DFT results

- dirubidium oxide (Rb₂O) (space group P6̄2m): an optimally tuned hybrid with spin-orbit coupling theoretical E_gap 3.77 eV
- PdBrCl (space group Pc): r²SCAN+rVV10 net magnetization 0.00 μB/atom